Simulation summary

Formula, Symmetry, Method, Density [g/cm³], Mean distance to the nearest neighbour [Å], Lattice constant a [Å], Lattice constant b [Å], Lattice constant c [Å], Β of the conventional cell [°]
Rb4Te3Se, Pm, r²SCAN, 4.292, 3.166, 5.868, 4.818, 11.00, 90.68